When an O atom (neighbours Zn at 1.97 Å (which has 4 O), Zn at 2.04 Å (3 O), Zn at 2.07 Å (4 O), In at 2.13 Å (5 O); 2.78 Å from the defect) at an O vacancy (charge 0; the missing O was bonded to 1 Ga and 2 Zn; nearest metals Zn at 1.6 Å, Ga at 1.7 Å, Zn at 1.8 Å, Zn at 2.7 Å and Zn at 3.3 Å) in amorphous InGaZnO4 is calculated with LAK on r2SCAN geometries (remark: such values missed their lab check; a learned potential made the glass), the ¹⁷O QCC (C_Q) is -2.08 MHz and the EFG tensor asymmetry is 0.72.